According to r²SCAN, CuLaPF in P4/nmm, no. 129 has a real part of the dielectric function at 633 nm of 14 and an imaginary dielectric function ε2(633 nm) of 9.5.
At the r²SCAN level, Cu2PdNiSc4 in R-3m, no. 166 shows a real part of the dielectric function at 633 nm of -2.1 and an imaginary dielectric function ε2(633 nm) of 7.0.
At the r²SCAN level, Zn5Ba2Si3 in P4mm, no. 99 shows a real part of the dielectric function at 633 nm of 7.8 and an imaginary dielectric function ε2(633 nm) of 21.
According to r²SCAN, Zn3La3Ge2 in Cmcm, no. 63 has a real part of the dielectric function at 633 nm of 3.9 and an imaginary dielectric function ε2(633 nm) of 18.
At the r²SCAN level, Zn12Rh5Sr2 in R-3m, no. 166 shows a real part of the dielectric function at 633 nm of -3.7 and an imaginary dielectric function ε2(633 nm) of 16.
At the r²SCAN level, MgAgAs-type PbAuY shows a real part of the dielectric function at 633 nm of 10 and an imaginary dielectric function ε2(633 nm) of 32.
According to r²SCAN, SnPt3La in I4mm, no. 107 has a real part of the dielectric function at 633 nm of -0.37 and an imaginary dielectric function ε2(633 nm) of 22.
At the r²SCAN level, Al4PdLa in Cmcm, no. 63 shows a real part of the dielectric function at 633 nm of -5.0 and an imaginary dielectric function ε2(633 nm) of 24.
According to r²SCAN, NiTa2Ge in P2_1/m, no. 11 has a real part of the dielectric function at 633 nm of 3.6 and an imaginary dielectric function ε2(633 nm) of 18.
According to r²SCAN, TiZr2HfN in P4/mmm, no. 123 has a real part of the dielectric function at 633 nm of 0.49 and an imaginary dielectric function ε2(633 nm) of 21.
According to r²SCAN, AlAg2La8 in C2/m, no. 12 has a real part of the dielectric function at 633 nm of -12 and an imaginary dielectric function ε2(633 nm) of 23.
At the r²SCAN level, PdPtAuZn in F-43m shows a real part of the dielectric function at 633 nm of -5.2 and an imaginary dielectric function ε2(633 nm) of 18.